DFT results

According to PBEsol on HSE06+D3(BJ) geometries, an S vacancy (charge -1; spin moment 1 μB; 1.6 Å into the monolayer MoS2 from the interface; nearest its centre are Mo at 2.3 Å, Mo at 2.5 Å and Mo at 2.5 Å) in a stack of a-Al2O3/1L-MoS2 heterostructure (remark: atoms' shifts narrowly missed their lab check; one small model of the interface) has a defect-induced initial-state ΔEB(Mo 3d) for one atom at a distance of 2.3 Å from the defect center of -0.56 eV, a mean defect-induced chemical shift of the molybdenum 3d binding energy (initial state, 2 atoms at 2.5 Å from the defect centre) of -0.80 eV, a mean defect-induced chemical shift of the sulfur 2p binding energy (initial state, 2 atoms at 3.0 Å from the defect centre) of -0.41 eV, a mean defect-induced chemical shift of the sulfur 2p binding energy (initial state, 2 atoms at 3.1 Å from the defect centre) of -0.44 eV, a defect-induced initial-state S 2p binding-energy shift for one atom 3.2 Å from the defect center (lower-valued of 2 site types at that distance) of -0.66 eV and a defect-induced initial-state S 2p binding-energy shift averaged over 2 atoms 3.2 Å from the defect center (higher-valued of 2 site types at that distance) of -0.45 eV.